r2SCAN, from the optical spectrum gives KCo2P2 (I4/mmm) (wavelength: 633, thickness: 10) a plasma frequency of the Drude term of 3.31 eV.
PBEsol, from the optical spectrum gives PmPd6Bi intermetallic (Fm-3m) (wavelength: 633, thickness: 10) a plasma frequency of the Drude term of 3.28 eV.
r2SCAN, from the optical spectrum gives WOsPt intermetallic (Pnma) (wavelength: 633, thickness: 10) a plasma frequency of the Drude term of 2.92 eV.